DFT results

According to PW6B95-D3(BJ)//ωB97X-D3(BJ), the product complex of the gas-phase protolysis Ru(Me-amd)2(CO)2 + CH3CH(CH3)OH → Ru(CH3CH(CH3)O)(Me-amd)(CO)2 + HMe-amd (singlet; HMe-amd: N,N'-dimethylacetamidine, Me-amd: N,N'-dimethylacetamidinate) (remark: not checked against measurements) has an enthalpy change from the free reactants at 298 K of -47.2 kJ mol⁻¹. According to r2SCAN, an O atom (bonded to 3 In and 1 Ga; to 2 In and 1 Ga without the defect; 3.33 Å from the defect) at interstitial H (charge -1; as a hydroxyl; nearest metals In at 2.6 Å, In at 2.6 Å, In at 2.7 Å, In at 2.7 Å and In at 3.1 Å) in amorphous In-Ga mixed oxide with a molar In-to-Ga ratio of 3:1 (remark: not checked against measurements; a learned potential made the glass; metals trap two of the electrons, and in HSE06 such forms are almost never as stable as charge +1; includes a lasting rearrangement of the glass; without the cell's charged background, about 0.2 eV higher per unit of positive charge; with the core hole its sign may differ) has an O 1s XPS binding energy shift (initial-state approximation) referenced to the mean of all O sites in the defect-free film of 0.30 eV and an initial-state O 1s core-level shift (CLS) from the same atom's binding energy in the pristine structure of 0.24 eV. According to HSE06 on r2SCAN+rVV10 geometries, bilayer PbCl2 in the CdI2 structure, parallel, AbC AbC stacked (stacking sequence read from the bottom up, capital letters denote anions) (remark: not checked against measurements) has a calculated Eg of 3.87 eV. At the HSE06 on r2SCAN geometries level, an H atom (of a hydroxyl; nearest O at 0.982 and 1.88 Å; its O has Ga at 1.90 Å (which has 4 O), Ga at 2.04 Å (5 O)) at interstitial H (charge +1; as a hydroxyl; nearest metals Ga at 2.3 Å, Ga at 2.4 Å, Ga at 2.6 Å, Zn at 2.6 Å and Ga at 3.1 Å) in amorphous Ga-Zn oxide (Ga:Zn = 5:1) (remark: such values missed their lab check, which had only other elements; a learned potential made the glass) shows a ²H quadrupole coupling C_Q (eQV_zz/h) of 0.242 MHz and an asymmetry parameter of the nuclear quadrupole interaction of 0.10. According to r2SCAN, the Mg(Al)-C(O) associate in alpha-Al2O3 (charge +1, atom: O with 1 C at 1.59 Å, 2 Al at 1.87 to 1.98 Å and 1 Mg at 2.04 Å, 1.6 Å from the defect) has a ground-state q_Bader(O) of -1.39 e and an O Bader charge variation ΔQ with respect to the perfect lattice of 0.28 e. According to HSE06+D3(BJ), (V_O + F) near the interface of monolayer MoS2 with an overlying amorphous SiO2 film (distance from interface 1 into the amorphous SiO2: 1.8 Å) (remark: one site in one model; includes a wider rearrangement of the stack; not checked against measurements) has a binding energy (positive if bound) relative to interstitial F 6.9 Å into the amorphous SiO2 (Fermi level at the VBM of monolayer MoS2) of 4.09 eV, a binding energy (positive if bound) relative to interstitial F 6.9 Å into the amorphous SiO2 (Fermi level at mid-gap of monolayer MoS2) of 3.01 eV and a binding energy (positive if bound) relative to interstitial F 6.9 Å into the amorphous SiO2 (Fermi level at the CBM of monolayer MoS2) of 1.31 eV. According to rev-vdW-DF2, CCHCHCHCHC* → 2 CHCHC* on Si-terminated Mo5Si3(110) has a breaking C–C bond length in the transition state of 2.24 Å, an imaginary frequency of the transition state (magnitude, rigid slab) of 413 cm^-1, a net Bader charge of the adsorbate at the transition state of -3.32 e and a ZPE correction to the forward barrier of -0.13 eV. At the HISS level, N on O's site next to a vacancy of In in bixbyite In2O3 (Ia-3) (on the In site with 6 O neighbours at a mean 2.19 Å, net spin 1 μB at charge +1 and 2 μB at charge 0, in a metastable form at charge +1) (remark: one charge is never the lowest (negative U); the host also self-traps holes; such barriers missed their lab check, and real ones can be far lower) shows a Marcus-theory energy barrier to hole capture, initial charge 0 of 0.04 eV. According to detailed balance with unit sticking on rev-vdW-DF2, SiCl3F on Si-terminated ZrSi2(021) (cell axes c < a < b) (remark: this method missed its lab check on binding energies) has a log10(kd/s⁻¹) for desorption at 200 °C of 12.9, a log10(kd/s⁻¹) for desorption at 300 °C of 13.4 and a log10(kd/s⁻¹) for desorption at 400 °C of 13.7. At the r2SCAN+rVV10 level, the band of the O-H stretch of hydrogen-bonded OH bonded to Si (one mode per cell) at the reacting site after the step O-H* + MoCl5 → O-MoCl4* + HCl on α-cristobalite SiO2(101) with a single-silanol density of 4.9 nm⁻² (1.6 nm² supercell) (remark: not checked against measurements; the product may have lower forms) shows an IR intensity per cell with the field normal to the surface of 72 km/mol. According to PBE0-D3(BJ)/SMD//B3LYP-D4, the aqueous scission of the silicon–oxygen bond in Si(OH)3-OSi(OSiH3)3 (a molecular model for SiO2) by HF in the presence of H3O⁺ (extra explicit H2O: 3, etchant: 1 mol/L, preassociated, mechanism: associative) (remark: this method missed its lab check; the change with temperature is unreliable) has a base-10 logarithm of the per-bond Eyring rate in s⁻¹ at 80 °C and a pre-associated etchant concentration of 1 mol L⁻¹ of 1.8. At the TASK level, Sn on Zn's site with added H near the interface of amorphous Al2O3 on ZnO(11-20) (2.3 Å from interface 1 on the ZnO side) (remark: one site in one model; the same calculation in HSE06 missed its lab check) shows a defect transition level (+3/+1) above EV of ZnO of 1.56 eV. At the r2SCAN ΔSCF on r2SCAN+rVV10 geometries level, a Cl atom (in Cl2P; bonded to P; one of 2 alike) of reacted PCl3 (split into Cl2P (on Ge) and Cl (on Ge)) on Ge(100)-p(2×2) (clean, buckled dimers) (adsorbate coverage of 0.78 per nm²) (remark: its lab check passed, but had no case like this; other products may be lower; less sure, as electrons probably drifted into a level that the hole pulls down) shows a Cl 2p3/2 BE (vs. E_vac of the adsorbate-free surface, one-point calibration to experiment) of 204.20 eV. According to r2SCAN with a full core hole, an O atom (neighbours Ga at 1.83 Å (which has 4 O), Zn at 1.99 Å (4 O), In at 2.04 Å (5 O)) in amorphous InGaZnO4 of low density (5.24 g/cm³) (defect-free, quenched sample 7, rearranged to a lower form, 1 eV broadening, energy scale calibrated to ZnO's measured peak) (remark: such values missed their lab check; a learned potential made the glass) has a X-ray absorption onset E_onset at the O K edge (0.25 Mb criterion) of 531.45 eV, a centroid energy of the O K-edge absorption spectrum between 528 and 548 eV of 538.49 eV, an energy position of peak 1 of 3 in the O K-edge X-ray absorption near-edge structure of 534.3 eV, an O K-edge absorption peak energy (2nd of 3 peaks) of 537.8 eV and an O K-edge XANES peak position (peak 3 of 3) of 540.9 eV. According to ωB97M-V//r2SCAN+rVV10, the reaction Cd(OCH3)* + F* + Si(CH3)3(OCH3)(g) → Cd(OCH3)2* + SiF(CH3)3(g) at a top Cd atom (originally bonded to 7 F) on (111) facet of CdF2 (surface unit cell of 1.50 nm²) (remark: not checked against measurements; a state may be metastable) has a ΔE_rxn for the ligand-uptake step of -0.19 eV. At the ωB97M-V//ωB97X-D3(BJ) level, the gas-phase dissociation CoCp(SMe2) → Co(SMe2) + Cp (remark: not checked against measurements; a ground state's spin is unsure) shows a bond dissociation energy D_0 of 3.73 eV. According to r2SCAN+rVV10, a regular Si-O bond near the interface of Si4O5N2 on Si(001) (1.4 Å into the amorphous Si4O5N2 from interface 1, total charge 0, reaction: among the atoms of Si-O + H2, a step that breaks H-H and forms Si-H and O-H) (remark: one path at one site in one model; a more direct path may be much lower; not checked against measurements) has an apparent reaction barrier measured from the isolated neutral site and gaseous H2 of 2.65 eV. According to HSE06 on r2SCAN+rVV10 geometries, a free-standing (001) slab of tetragonal (P42/nmc) HfO2 with 6 cation layers (indexed in a 3.6 × 3.6 × 5.2 Å basis, double-sided NH3 adsorption, 1 per side per 25 Å² cell) (remark: not checked against measurements; the film left that phase as it relaxed, and what it became depends on the search; the bare film is only metastable) has a binding energy per adsorbed NH3 relative to the pristine film (negative for favorable binding) of -1.585 eV. According to BEEF-vdW on rescaled rev-vdW-DF2 geometries, Si-terminated RhSi(011) (MnP type) with subsurface interstitial H (axes b < a < c, H adlayer of 10.1 atoms/nm² (8 per cell), minimum-energy site ≤ 2.15 Å deep for the most weakly bound atom, with the rest left on the surface) (remark: the same calculation in rev-vdW-DF2 missed its lab check on pure metals) has an E − E(H on surface) of 0.91 eV. According to r2SCAN, Ni_Ti at the coincidence-site interface between C54 TiSi2(001) and 3C-SiC(111) terminated by Si (0.59 nm² per solute atom, 3:7 coincidence of surface unit cells, 10.7° in-plane rotation, strain in SiC of 1.6% and 1%, a-axis shortest and c-axis longest) (remark: not checked against measurements; an idealized interface, with no sites tried inside the SiC) has a solute segregation energy to the energetically preferred site from a substitutional site in bulk TiSi2 (negative if bound) of -1.70 eV. According to r2SCAN, a Si dangling bond (backed by three O) with added F near the interface of nitrided SiO2 on Si(110) (6.1 Å into the amorphous SiO2 from interface 1) (remark: one site in one model; shallow levels aren't counted; a lower structure may be missing) has a Fermi-level-independent charge state within the band gap of Si of 0.00 e. At the optB88-vdW//rev-vdW-DF2 level, the reaction AlH3(N(CH3)3)* → AlH3* + N(CH3)3* on Ir(111) precovered with 6.8 Cl per nm² (1.03 nm² surface supercell) (remark: the same calculation in rev-vdW-DF2 missed its lab check on clean surfaces' barriers; only an estimate, as no saddle converged; the clean surface's value is doubtful) shows a transition-state destabilization relative to the clean surface, both energies referenced to the gas (positive = less stable) of -0.20 eV. According to HSE06//r2SCAN+rVV10, the reaction HCl(g) → HCl(surface, split or whole) on SrTiO3(001) (tetragonal, SrO-terminated), bare before adsorption of 14.9 HCl per nm² (surface unit cell of 1.21 nm²) (remark: not checked against measurements; a lower structure may exist; a rebuilt layer, which a real surface needn't reach) has a mean energy of reaction for building up this coverage from zero of -1.35 eV and an average ΔE of reaction over the coverage range from 9.9 per nm² to the present coverage of -0.77 eV. At the ωB97X-D3(BJ) level, the gas-phase reaction Al(NH2)2F + NH3 → Al(NH2)3 + HF shows a bond length r(Al–F) (reactant 1, reacting bond) of 1.66 Å, a Mayer's bond order for the reacting aluminum-fluorine bond in the first-listed reactant of 1.07, an Al partial charge in the first reactant (Hirshfeld scheme) of 0.67 e, a length of the reacting H–N bond in the second reactant of 1.01 Å and a Mayer bond order (MBO) of the reactive H–N bond in the second reactant of 1.00.